DFT results

formula & method & remark & work function of the parted electrode [eV] & unrelaxed work of separation [J/m²] \\
\hline
Ru$_{3}$Ir on an a-Al$_{2}$O$_{3}$ substrate & r2SCAN meta-GGA & a learned potential made the glass & 4.57 & 1.64 \\
AlNb on amorphous ZrO2 & r2SCAN meta-GGA & a learned potential made the glass & 4.12 & 2.41 \\
CaPb on an a-Al$_{2}$O$_{3}$ substrate & r2SCAN meta-GGA & a learned potential made the glass & 2.65 & 1.72 \\
Al$_{3}$Cd on an a-ZrO$_{2}$ substrate & r2SCAN meta-GGA & a learned potential made the glass & 4.13 & 1.88 \\
CuHf on an a-HfO$_{2}$ substrate & r2SCAN meta-GGA & a learned potential made the glass & 3.65 & 3.36 \\
Ga$_{3}$Al on an a-ZrO$_{2}$ substrate & r2SCAN meta-GGA & a learned potential made the glass & 4.12 & 1.35 \\
Pt$_{3}$Ag on an a-Al$_{2}$O$_{3}$ substrate & r2SCAN meta-GGA & a learned potential made the glass & 4.45 & 1.06 \\
BeRu on an a-HfO$_{2}$ substrate & r2SCAN meta-GGA & a learned potential made the glass & 4.25 & 3.00 \\
Ta$_{3}$Os on an a-Al$_{2}$O$_{3}$ substrate & r2SCAN meta-GGA & a learned potential made the glass & 3.92 & 3.05 \\
Hf3Mg on amorphous HfO2 & r2SCAN meta-GGA & a learned potential made the glass & 3.44 & 2.72 \\
Hf$_{3}$Ni on an a-ZrO$_{2}$ substrate & r2SCAN meta-GGA & a learned potential made the glass & 3.62 & 4.11 \\
OsSi on an a-HfO$_{2}$ substrate & r2SCAN meta-GGA & a learned potential made the glass & 4.77 & 1.84 \\